Calculations on GaVSe$_2$O$_8$ [P2$_1$/c] with r2SCAN+U+rVV10 yield a shear modulus of 29 GPa and a Young's modulus of 71 GPa. With r2SCAN+U, we obtain for ScCrO$_4$ [Cmm2] a shear modulus of 77 GPa and a Young's modulus of 196 GPa.